Calculated properties

HSE06+D3 predicts that tetragonal Ag2 Hg1 Si1 Te4 (I-42m, #121) has a calculated VBM–CBM gap of 0.80 eV. r²SCAN predicts that hexagonal divanadium nitride has an elongation ratio of the Wulff shape of 1.12, a flatness of the equilibrium crystal habit of 1, a Wulff area fraction of the main facet family of 58 %, a Wulff-averaged surface energy of 2.68 J m-2, an E_form (5 nm NP) of -0.870 eV atom⁻¹ and an equilibrium morphology sphericity of 0.93. r²SCAN gives hexagonal P2 Ru3 Si1 Zr3 (P-62m, #189) an elongation ratio of the Wulff shape of 1, a flatness of the equilibrium crystal habit of 1.04, a Wulff-averaged surface energy of 1.948 J m-2, an E_form (5 nm NP) of -0.943 eV atom⁻¹ and an equilibrium morphology sphericity of 0.92. r²SCAN gives a neutral Si vacancy in GeSiS4 (I-4) (Si-rich) a formation energy of 4.44 eV. HSE gives monoclinic Ag1 P1 Pt1 S2 (P21/c, #14) a calculated Eg^dir of 2.73 eV, a calculated SOC-corrected band gap of 2.39 eV, a ρ_calc of 6.43 g/cc and a formation energy with respect to competing phases of 19 meV/atom. r²SCAN gives monoclinic Ba2 O4 V1(011) (P21/c, #14) a surface energy of 0.61 J m-2. r²SCAN predicts that trigonal In1 O3 Si1(10-11) (P-31m, #162) has a surface energy of 1.07 J m-2. r²SCAN+rVV10 gives Zn5Te4S (I-4) a calculated VBM–CBM gap of 1.85 eV.